DFT results

crystal; case; method; remark; base-10 logarithm of the equilibrium fractional coverage of the intact adsorbate at 250 °C, without reactions
bare TiN(100); "H2 adsorbed on a full inhibitor layer of butanoic acid (bound by nPrCOOH → C4H7O2* + ½ H2; 5.6 per nm²), 1.78 nm² cell, gas at 10 Pa"; transition-state theory on rev-vdW-DF2//r²SCAN+rVV10; r2SCAN+rVV10 missed its lab check on layers' densities and losses; -7.1
amorphous Al2O3 with 7.2×10¹⁴ OH/cm²; "trimethylindium adsorbed on a full inhibitor layer of (dimethylamino)trimethylsilane (bound by SiMe3(NMe2) + H* → SiC3H9* + C2H7N; 2.7 per nm²), less one molecule per cell,, in-plane cell area 1.11 nm², pressure of the gas 10 Pa"; transition-state theory on optB88-vdW//r²SCAN+rVV10; "not checked against measurements; one patch of a glass that a learned potential made; the slab has a lower form; with estimated vibrations"; -2.8
amorphous HfO2 with 6.7×10¹⁴ OH/cm²; "tetrakis(dimethylamido)hafnium adsorbed on a full inhibitor layer of 1,2-ethanedithiol (bound by ethanedithiol + OH* → C2H5S2* + H2O; 3.3 per nm²), in-plane cell area 1.19 nm², pressure of the gas 10 Pa"; transition-state theory on r²SCAN+rVV10; "not checked against measurements; one patch of a glass that a learned potential made; with estimated vibrations"; -8.8
bare copper(111); "(benzene)(1,3-cyclohexadiene)ruthenium adsorbed on a full inhibitor layer of aniline (bound by aniline → C6H6N* + ½ H2; 5.4 per nm²), in-plane cell area 1.48 nm², pressure of the gas 10 Pa"; transition-state theory on r²SCAN+rVV10; "not checked against measurements; with estimated vibrations"; -10.2